Calculated properties

| Compound | Symmetry | Case | Theory | Remark | Result |
|---|---|---|---|---|---|
| Y3Ag2Al7 | R-3m | (01-12) facet | r2SCAN | - | surface energy per unit area 1.30 J/m2 |
| TaCo4Ga3 | Pmmn | (001) facet | r2SCAN | - | surface energy per unit area 1.40 J/m2 |
| Mo3In | Pm-3n | - | r2SCAN | - | modulus of elasticity in shear 99 GPa; modulus of elasticity 258 GPa |
| Na4V2O7 | P212121 | - | r2SCAN | - | self-trapping energy EST for electrons 0.98 eV; separation between the self-trapped electron level and the bottom of the conduction band 2.15 eV; energy gain from electron self-localization on a metal or metalloid atom 0.98 eV |
| FrRb11(OCN)11(SeCN) | P1 | (12-3) surface | r2SCAN | - | surface energy per unit area 0.16 J/m2 |
| Li5ScS4 | Pmmn | - | HSE06 | - | theoretical direct band gap 4.58 eV |
| Nb12BeAl4SiC6 | P-6 | - | r2SCAN | - | heat of formation -0.55 eV atom⁻¹ |
| K2Th2O5 | C2/m | - | PBEsol | - | compression modulus 61 GPa |
| Sr2Ca2Cu(PO4)3 | I-4 | - | r2SCAN | - | modulus of elasticity in shear 43 GPa; modulus of elasticity 109 GPa |
| Cs2Mg5B4N8 | C2/c | - | r2SCAN | - | volume per atom 16.6 Å³/atom |
| NaAlTe2 | Fdd2 | - | r2SCAN+rVV10 | - | volume per atom 31.5 Å³/atom |
| TmHfN2 | I41/amd | - | r2SCAN | 4f moments left out | total magnetic moment per atom 0.00 Bohr magnetons per atom |
| Zn7Ge(SH)8Cl8 | P1 | - | r2SCAN | - | modulus of elasticity in shear 6 GPa; modulus of elasticity 15 GPa |
| Ba3GeO | P42/nmc | - | r2SCAN+rVV10 | - | volume per atom 30.4 Å³/atom |
| CaMgAlPN4 | P31 | - | r2SCAN | - | high-frequency dielectric constant ε∞ (r2SCAN) 4.35 |
| Eu2RuH6 | Fm-3m | - | the free ion's multiplets | - | 300 K effective moment of the f-block ion in the free-ion limit 7.9 Bohr magnetons |